* YAgAl [Imm2]: WC density of states within about 0.2 eV of the Fermi level 0.544 states/eV per atom
* TlRhNbLi [F-43m]: DFT-HSE06 bulk modulus 153 GPa
* PbCrS2 [P4/nmm]: PET-OMat-S (machine-learned potential) volume 23 Å³/atom
* HgRb₂Cs₂Sb₂ [R-3m], with the lattice vectors of Cs₂K₂HgSb₂: DFT-PBEsol shear modulus (Hill average) 5.31 GPa, Young's modulus (Hill average) 14.08 GPa, elastic constant C11 21.07 GPa, elastic constant C12 9.46 GPa, elastic constant C13 7.61 GPa
* WNbSe₂Te₂ [P3m1], biaxially strained by +1% in the (0001) plane: DFT (LDA) (remark: doubtful: the average over energy may be far from the value at the Fermi level itself, and can even change the other way) density of states within about 0.4 eV of the Fermi level 0.464 states/eV per atom
* Al₂CoNi₂MnTi₂ [P-4m2]: HISS density of states within about 0.2 eV of the Fermi level 0.320 states/eV per atom
* Ga₃RuSc₃Ge₂ [P-62m]: DFT-r2SCAN volume 17 Å³/atom
* Ti₃Se [Cmcm]: optB88-vdW (remark: doubtful: it includes the strain energy of another functional's geometry) formation energy -0.6 eV/atom
* Co2Au2InSb [P-6m2]: DFT-PBEsol computed band gap 0.0 eV
* Ir8Co [I4/mmm]: GFN1-xTB (tight binding) lowest optical phonon at the zone centre (negative if imaginary) 50.03 cm⁻¹
* Zn₂Hg₄CdBeTe₈ [Cm]: DFT-r2SCAN shortest distance from Te to its first shell of neighbours 2.476 Å, longest distance from Te to its first shell of neighbours 2.877 Å
* Al₆CoRh₅ [Cmmm]: DFT-r2SCAN elastic Debye temperature 543.4 K